Computed values

With r²SCAN+D3(BJ), we obtain for ScCl3 in R-3 a calculated band gap Eg of 4.12 eV. Calculations on Pd3TeSe in R3 with DFT (PBEsol) yield a calculated band gap Eg of 0.00 eV. Calculations on RbSnInBr4Cl2 in C2 with HISS yield a calculated band gap Eg of 3.62 eV. Calculations on RbZnSb in P-6m2 with DFT (LDA) yield a calculated band gap Eg of 0.49 eV.